Calculated properties

Sr4PbO5 (I4) by r²SCAN => in-plane (ab) hole effective mass 15 m0, effective hole mass along the crystallographic c axis 0.32 m0
SnRuIrO6 (P42nm) by r²SCAN => in-plane (ab) hole effective mass 1.9 m0, effective hole mass along the crystallographic c axis 3.6 m0
CeAg3Br7 (Cm) by r2SCAN+rVV10 => hole effective mass perpendicular to the bc plane 0.97 m0, effective mass of holes in the b direction 1.2 m0, effective hole mass along the crystallographic c axis 21 m0
C12H15NO8S (P2_1) by r2SCAN+rVV10 => effective hole mass 14° away from the [10−1] direction 12 m0, effective mass of holes in the b direction 37 m0
monoclinic CuF2 by r²SCAN => m_h* (6° from a*) 2.9 m0, m_h at 6° to [001] 6.2 m0, effective mass of holes in the b direction 7.0 m0
C34H32N2O4 (P-1) by r2SCAN+rVV10 => effective hole mass 14° away from the [1−10] direction 6.8 m0, effective hole mass 9° away from the [110] direction 14 m0, effective hole mass along a direction tilted 10° from the normal to the a–b plane 35 m0
AcH(CN2) (P2_1/m) by r²SCAN => effective hole mass 20° away from the [10−1] direction 1.3 m0, effective hole mass 9° away from the [101] direction 1.9 m0, effective mass of holes in the b direction 3.1 m0
HgFePuO6 (P-31c) by r2SCAN+U => in-plane (ab) hole effective mass 9.8 m0, effective hole mass along the crystallographic c axis 5.5 m0
K2UTiTe4 (P2/m) by r2SCAN+rVV10 => effective mass of holes in the b direction 0.65 m0, m_h at 2° to [100] 4.1 m0
Ag7NbS6 (Pc) by r²SCAN => effective hole mass 6° away from the [10−1] direction 2.2 m0, m_h* (25° from a*) 2.7 m0, effective mass of holes in the b direction 3.8 m0
TcP3 (Pnma) by r²SCAN => hole mass along the a-axis 0.81 m0, effective hole mass along the crystallographic c axis 1.0 m0, effective mass of holes in the b direction 1.4 m0
Tl2CeBiS4 (P2/m) by r2SCAN+rVV10 => effective mass of holes in the b direction 48 m0
Bi2Mo3O12 (C2/c) by r²SCAN => hole effective mass perpendicular to the bc plane 0.88 m0, effective mass of holes in the b direction 2.2 m0, effective hole mass along the crystallographic c axis 2.5 m0
Mg3MoN4 (C2/m) by r²SCAN => m_h at 15° to [100] 0.62 m0, effective hole mass along a direction tilted 15° from the normal to the a–b plane 0.99 m0, effective mass of holes in the b direction 2.3 m0
PbInBr2F (Pmmn) by r2SCAN+rVV10 => hole mass along the a-axis 0.51 m0, effective mass of holes in the b direction 0.58 m0, effective hole mass along the crystallographic c axis 2.6 m0
K2Au2UTe4 (C2/m) by r2SCAN+rVV10 => effective mass of holes in the b direction 0.23 m0, m_h at 7° to [100] 3.4 m0, effective hole mass along a direction tilted 7° from the normal to the a–b plane 13 m0